First-principles data

Q: What does DD-RSH-CAM give for Sr at the Y position in cubic yttrium oxide (site 8a, first coordination shell 6 × O, average site–O distance 2.28 Å)?
A: The Sr dopant offset from the lattice site at q = +1 is 0.06 angstrom.